First-principles data

compound & symmetry & system & functional & result \\
\hline
Y3BiO7 & P-1 & Ge substituting for Bi (site 2 of 2), 1 in 4 & hybrid DFT (HSE06) & cell length a 6.470 angstrom; unit-cell edge length b 6.401 angstrom; c 7.554 angstrom; doped-site bond distance d$_{avg}$, averaged over the 6 nearest neighbours 1.906 angstrom; per-atom volume change ΔV/V$_{0}$ -2.193 % \\
AuMgSb & F$\bar{4}$3m & - & DFT (r2SCAN) & cell length a 6.479 angstrom; theoretical density 8.376 g/cm^3; mean NN distance 2.806 angstrom; min. internuclear distance 2.806 angstrom \\
Ru$_{5}$Hf$_{4}$Y & P4/mmm & - & DFT (r2SCAN) & cell length a 3.254 angstrom; c 16.41 angstrom; theoretical density 12.50 g/cm^3; mean NN distance 2.788 angstrom; min. internuclear distance 2.740 angstrom \\
chalcopyrite copper gallium telluride & I$\bar{4}$2d & Mo on the Ga site, site fraction 1/10 & DFT (r2SCAN) & cell length a 6.025 angstrom; c 12.05 angstrom; doped-site bond distance d$_{avg}$, averaged over the 4 nearest neighbours 2.629 angstrom; per-atom volume change ΔV/V$_{0}$ 0.079 % \\